Task: estimate the RPBE ΔSCF on r2SCAN+rVV10 geometries result for a surface Co atom (bonded to 9 Co, and to S of the adsorbate; 0.1 Å above the adsorbate-free surface's top heavy atom; one of 3 alike) beside reacted SF4 (split into F2S (on Co) and 2 × F (on Co)) on bare Co(0001) (coverage 1.19 per nm²) (remark: its lab check passed, but had no case like this; other products may be lower; about the mean of a spin-split line).
Answer: Co 2p3/2 BE shift from the substrate signal 0.06 eV